Q: What does ωB97X-D3(BJ) give for the gas-phase oxidative addition Ru(dmbd)(CO)2 + CH3OH → RuH(CH3O)(dmbd)(CO)2 (dmbd: 2,3-dimethylbutadiene) (remark: a species has a lower, rearranged form)?
A: The zero-point energy correction to the reaction enthalpy is -0.2 kJ/mol.

Task: estimate the ωB97X-D3(BJ) result for the gas-phase reaction Mo(CO)5 + Si(OH)(OSiH3)3 → MoH(OSi(OSiH3)3)(CO)5 (second reactant: a molecular model of a lone silanol; surface modeled: silica) (remark: the path may end in a higher isomer of the product).
Answer: zero-point energy correction to the reaction enthalpy -5.2 kJ/mol